In$_5$Te$_6$ (C2/m, monoclinic) | derived from the Boltzmann equation for a metal (on r²SCAN's electron-phonon coupling, with PBEsol's spin-orbit correction) | electron–phonon resistivity ρ$_e$-ph at 300 K times mass density 258.2 μΩ cm g/cm³